Calculated properties

neutral Ne atom interacting with a neutral Cl atom in vacuum, energetically lowest electronic state obtained / scalar-relativistic r²SCAN / E(HOMO) at a distance of 0.9 Å -3.49 eV / E(HOMO) at a distance of 1 Å -3.31 eV / E(HOMO) at a distance of 1.1 Å -3.20 eV / E(HOMO) at a distance of 1.2 Å -3.20 eV / E(HOMO) at a distance of 1.3 Å -3.45 eV / E(HOMO) at a distance of 1.4 Å -4.16 eV
neutral Kr atom interacting with a neutral Xe atom in vacuum, energetically lowest electronic state obtained / scalar-relativistic r²SCAN / E(HOMO) at a distance of 2.2 Å -4.62 eV / E(HOMO) at a distance of 2.4 Å -5.66 eV / E(HOMO) at a distance of 2.6 Å -6.51 eV / E(HOMO) at a distance of 2.8 Å -7.15 eV / E(HOMO) at a distance of 3 Å -7.63 eV / E(HOMO) at a distance of 3.25 Å -8.03 eV
an isolated pair of neutral Ca and Sc atoms, lowest electronic state found / scalar-relativistic r²SCAN / E(HOMO) at a distance of 0.2 Å -6.70 eV / E(HOMO) at a distance of 0.25 Å -4.91 eV / E(HOMO) at a distance of 0.3 Å -4.49 eV / E(HOMO) at a distance of 0.35 Å -4.57 eV / E(HOMO) at a distance of 0.4 Å -3.24 eV / E(HOMO) at a distance of 0.45 Å -5.08 eV
an isolated pair of neutral Be and Ne atoms, lowest electronic state found / scalar-relativistic r²SCAN / E(HOMO) at a distance of 0.05 Å -5.00 eV / E(HOMO) at a distance of 0.07 Å -5.03 eV / E(HOMO) at a distance of 0.1 Å -5.24 eV / E(HOMO) at a distance of 0.125 Å -4.96 eV / E(HOMO) at a distance of 0.15 Å -4.65 eV / E(HOMO) at a distance of 0.2 Å -3.85 eV
neutral Be atom interacting with a neutral P atom in vacuum, energetically lowest electronic state obtained / scalar-relativistic r²SCAN / E(HOMO) at a distance of 0.07 Å -2.31 eV / E(HOMO) at a distance of 0.1 Å -2.29 eV / E(HOMO) at a distance of 0.125 Å -2.31 eV / E(HOMO) at a distance of 0.15 Å -2.01 eV / E(HOMO) at a distance of 0.2 Å -3.28 eV / E(HOMO) at a distance of 0.25 Å -9.00 eV
neutral Rb atom interacting with a neutral Au atom in vacuum, energetically lowest electronic state obtained / scalar-relativistic r²SCAN / E(HOMO) at a distance of 0.35 Å -4.49 eV / E(HOMO) at a distance of 0.4 Å -3.09 eV / E(HOMO) at a distance of 0.45 Å -2.23 eV / E(HOMO) at a distance of 0.5 Å -2.81 eV / E(HOMO) at a distance of 0.6 Å -2.61 eV / E(HOMO) at a distance of 0.7 Å -2.20 eV
neutral N atom interacting with a neutral Hf atom in vacuum, energetically lowest electronic state obtained / scalar-relativistic r²SCAN / E(HOMO) at a distance of 0.5 Å -3.73 eV / E(HOMO) at a distance of 0.6 Å -3.82 eV / E(HOMO) at a distance of 0.7 Å -3.16 eV / E(HOMO) at a distance of 0.8 Å -2.57 eV / E(HOMO) at a distance of 0.9 Å -2.65 eV / E(HOMO) at a distance of 1 Å -3.48 eV
neutral Cr atom interacting with a neutral Tc atom in vacuum, energetically lowest electronic state obtained / scalar-relativistic r²SCAN / E(HOMO) at a distance of 1.2 Å -3.05 eV / E(HOMO) at a distance of 1.3 Å -2.88 eV / E(HOMO) at a distance of 1.4 Å -2.80 eV / E(HOMO) at a distance of 1.5 Å -3.11 eV / E(HOMO) at a distance of 1.6 Å -3.30 eV / E(HOMO) at a distance of 1.8 Å -3.25 eV
neutral Sc atom interacting with a neutral Sr atom in vacuum, energetically lowest electronic state obtained / scalar-relativistic r²SCAN / E(HOMO) at a distance of 1.2 Å -3.39 eV / E(HOMO) at a distance of 1.3 Å -3.32 eV / E(HOMO) at a distance of 1.4 Å -3.01 eV / E(HOMO) at a distance of 1.5 Å -2.64 eV / E(HOMO) at a distance of 1.6 Å -2.38 eV / E(HOMO) at a distance of 1.8 Å -2.16 eV
neutral Zn atom interacting with a neutral Bi atom in vacuum, energetically lowest electronic state obtained / scalar-relativistic r²SCAN / E(HOMO) at a distance of 2.4 Å -4.29 eV / E(HOMO) at a distance of 2.6 Å -4.46 eV / E(HOMO) at a distance of 2.8 Å -4.62 eV
neutral Zn atom interacting with a neutral Ag atom in vacuum, energetically lowest electronic state obtained / scalar-relativistic r²SCAN / E(HOMO) at a distance of 2.2 Å -4.27 eV / E(HOMO) at a distance of 2.4 Å -4.34 eV
neutral Zr atom interacting with a neutral Te atom in vacuum, energetically lowest electronic state obtained / scalar-relativistic r²SCAN / E(HOMO) at a distance of 0.8 Å -4.17 eV / E(HOMO) at a distance of 0.9 Å -4.03 eV / E(HOMO) at a distance of 1 Å -3.66 eV / E(HOMO) at a distance of 1.1 Å -3.12 eV / E(HOMO) at a distance of 1.2 Å -3.72 eV / E(HOMO) at a distance of 1.3 Å -3.13 eV
neutral S atom interacting with a neutral Ar atom in vacuum, energetically lowest electronic state obtained / scalar-relativistic r²SCAN / E(HOMO) at a distance of 0.15 Å -3.77 eV / E(HOMO) at a distance of 0.2 Å -3.26 eV / E(HOMO) at a distance of 0.25 Å -3.08 eV / E(HOMO) at a distance of 0.3 Å -2.92 eV / E(HOMO) at a distance of 0.35 Å -8.13 eV / E(HOMO) at a distance of 0.4 Å -8.04 eV
an isolated pair of neutral P and Rb atoms, lowest electronic state found / scalar-relativistic r²SCAN / E(HOMO) at a distance of 1.8 Å -3.97 eV / E(HOMO) at a distance of 2 Å -3.84 eV / E(HOMO) at a distance of 2.2 Å -3.51 eV / E(HOMO) at a distance of 2.4 Å -3.22 eV / E(HOMO) at a distance of 2.6 Å -2.99 eV
neutral K atom interacting with a neutral Te atom in vacuum, energetically lowest electronic state obtained / scalar-relativistic r²SCAN / E(HOMO) at a distance of 2 Å -3.78 eV / E(HOMO) at a distance of 2.2 Å -4.50 eV / E(HOMO) at a distance of 2.4 Å -4.28 eV / E(HOMO) at a distance of 2.6 Å -4.09 eV
neutral O atom interacting with a neutral Sr atom in vacuum, energetically lowest electronic state obtained / scalar-relativistic r²SCAN / E(HOMO) at a distance of 0.15 Å -4.38 eV / E(HOMO) at a distance of 0.2 Å -4.32 eV / E(HOMO) at a distance of 0.25 Å -4.42 eV / E(HOMO) at a distance of 0.3 Å -4.13 eV / E(HOMO) at a distance of 0.35 Å -3.54 eV / E(HOMO) at a distance of 0.4 Å -4.59 eV
neutral Ca atom interacting with a neutral Xe atom in vacuum, energetically lowest electronic state obtained / scalar-relativistic r²SCAN / E(HOMO) at a distance of 3.25 Å -3.36 eV / E(HOMO) at a distance of 3.5 Å -3.48 eV / E(HOMO) at a distance of 3.75 Å -3.58 eV / E(HOMO) at a distance of 4 Å -3.66 eV / E(HOMO) at a distance of 4.4 Å -3.75 eV
neutral Be atom interacting with a neutral Ta atom in vacuum, energetically lowest electronic state obtained / scalar-relativistic r²SCAN / E(HOMO) at a distance of 0.45 Å -5.03 eV / E(HOMO) at a distance of 0.5 Å -4.53 eV / E(HOMO) at a distance of 0.6 Å -3.84 eV / E(HOMO) at a distance of 0.7 Å -3.51 eV / E(HOMO) at a distance of 0.8 Å -3.40 eV / E(HOMO) at a distance of 0.9 Å -3.43 eV
neutral H atom interacting with a neutral Zr atom in vacuum, energetically lowest electronic state obtained / scalar-relativistic r²SCAN / E(HOMO) at a distance of 0.6 Å -3.66 eV / E(HOMO) at a distance of 0.7 Å -3.40 eV / E(HOMO) at a distance of 0.8 Å -4.22 eV / E(HOMO) at a distance of 0.9 Å -4.06 eV / E(HOMO) at a distance of 1 Å -3.91 eV / E(HOMO) at a distance of 1.1 Å -3.79 eV
neutral Ga atom interacting with a neutral Rb atom in vacuum, energetically lowest electronic state obtained / scalar-relativistic r²SCAN / E(HOMO) at a distance of 0.6 Å -3.57 eV / E(HOMO) at a distance of 0.7 Å -3.19 eV / E(HOMO) at a distance of 0.8 Å -3.15 eV / E(HOMO) at a distance of 0.9 Å -3.17 eV / E(HOMO) at a distance of 1 Å -3.20 eV / E(HOMO) at a distance of 1.1 Å -3.22 eV
neutral Ti atom interacting with a neutral Br atom in vacuum, energetically lowest electronic state obtained / scalar-relativistic r²SCAN / E(HOMO) at a distance of 0.6 Å -3.18 eV / E(HOMO) at a distance of 0.7 Å -3.06 eV / E(HOMO) at a distance of 0.8 Å -3.05 eV / E(HOMO) at a distance of 0.9 Å -3.23 eV / E(HOMO) at a distance of 1 Å -4.09 eV / E(HOMO) at a distance of 1.1 Å -3.69 eV
neutral Rb atom interacting with a neutral Ag atom in vacuum, energetically lowest electronic state obtained / scalar-relativistic r²SCAN / E(HOMO) at a distance of 0.3 Å -3.22 eV / E(HOMO) at a distance of 0.35 Å -3.10 eV / E(HOMO) at a distance of 0.4 Å -2.12 eV / E(HOMO) at a distance of 0.45 Å -2.62 eV / E(HOMO) at a distance of 0.5 Å -3.29 eV / E(HOMO) at a distance of 0.6 Å -2.45 eV
neutral Kr atom interacting with a neutral Pd atom in vacuum, energetically lowest electronic state obtained / scalar-relativistic r²SCAN / E(HOMO) at a distance of 1.3 Å -6.27 eV / E(HOMO) at a distance of 1.4 Å -6.11 eV / E(HOMO) at a distance of 1.5 Å -5.99 eV / E(HOMO) at a distance of 1.6 Å -5.88 eV / E(HOMO) at a distance of 1.8 Å -5.43 eV / E(HOMO) at a distance of 2 Å -4.92 eV
neutral S atom interacting with a neutral Re atom in vacuum, energetically lowest electronic state obtained / scalar-relativistic r²SCAN / E(HOMO) at a distance of 2 Å -4.91 eV
an isolated pair of neutral F and Cs atoms, lowest electronic state found / scalar-relativistic r²SCAN / E(HOMO) at a distance of 1.1 Å -3.45 eV / E(HOMO) at a distance of 1.2 Å -3.56 eV / E(HOMO) at a distance of 1.3 Å -3.69 eV / E(HOMO) at a distance of 1.4 Å -3.90 eV / E(HOMO) at a distance of 1.5 Å -4.20 eV / E(HOMO) at a distance of 1.6 Å -4.58 eV
neutral Tc atom interacting with a neutral Sb atom in vacuum, energetically lowest electronic state obtained / scalar-relativistic r²SCAN / E(HOMO) at a distance of 0.35 Å -5.43 eV / E(HOMO) at a distance of 0.4 Å -4.76 eV / E(HOMO) at a distance of 0.45 Å -4.08 eV / E(HOMO) at a distance of 0.5 Å -5.39 eV / E(HOMO) at a distance of 0.6 Å -3.76 eV / E(HOMO) at a distance of 0.7 Å -4.37 eV
neutral Be atom interacting with a neutral Sr atom in vacuum, energetically lowest electronic state obtained / scalar-relativistic r²SCAN / E(HOMO) at a distance of 0.8 Å -3.99 eV / E(HOMO) at a distance of 0.9 Å -3.95 eV / E(HOMO) at a distance of 1 Å -3.84 eV / E(HOMO) at a distance of 1.1 Å -3.72 eV / E(HOMO) at a distance of 1.2 Å -3.63 eV / E(HOMO) at a distance of 1.3 Å -3.59 eV
an isolated pair of neutral N and Os atoms, lowest electronic state found / scalar-relativistic r²SCAN / E(HOMO) at a distance of 1.1 Å -4.39 eV / E(HOMO) at a distance of 1.2 Å -4.33 eV / E(HOMO) at a distance of 1.3 Å -5.38 eV / E(HOMO) at a distance of 1.4 Å -5.56 eV / E(HOMO) at a distance of 1.5 Å -5.68 eV
an isolated pair of neutral Cl and Br atoms, lowest electronic state found / scalar-relativistic r²SCAN / E(HOMO) at a distance of 0.5 Å -3.32 eV / E(HOMO) at a distance of 0.6 Å -4.37 eV / E(HOMO) at a distance of 0.7 Å -3.64 eV / E(HOMO) at a distance of 0.8 Å -3.89 eV / E(HOMO) at a distance of 0.9 Å -3.97 eV / E(HOMO) at a distance of 1 Å -4.09 eV
neutral Al atom interacting with a neutral S atom in vacuum, energetically lowest electronic state obtained / scalar-relativistic r²SCAN / E(HOMO) at a distance of 0.125 Å -4.28 eV / E(HOMO) at a distance of 0.15 Å -4.73 eV / E(HOMO) at a distance of 0.2 Å -5.49 eV / E(HOMO) at a distance of 0.25 Å -6.09 eV / E(HOMO) at a distance of 0.3 Å -5.06 eV / E(HOMO) at a distance of 0.35 Å -6.13 eV
neutral Cr atom interacting with a neutral Hf atom in vacuum, energetically lowest electronic state obtained / scalar-relativistic r²SCAN / E(HOMO) at a distance of 0.7 Å -5.02 eV / E(HOMO) at a distance of 0.8 Å -5.28 eV / E(HOMO) at a distance of 0.9 Å -4.75 eV / E(HOMO) at a distance of 1 Å -4.44 eV / E(HOMO) at a distance of 1.1 Å -4.25 eV / E(HOMO) at a distance of 1.2 Å -3.48 eV
neutral C atom interacting with a neutral P atom in vacuum, energetically lowest electronic state obtained / scalar-relativistic r²SCAN / E(HOMO) at a distance of 0.3 Å -2.57 eV / E(HOMO) at a distance of 0.35 Å -2.78 eV / E(HOMO) at a distance of 0.4 Å -2.80 eV / E(HOMO) at a distance of 0.45 Å -2.76 eV / E(HOMO) at a distance of 0.5 Å -2.72 eV / E(HOMO) at a distance of 0.6 Å -2.64 eV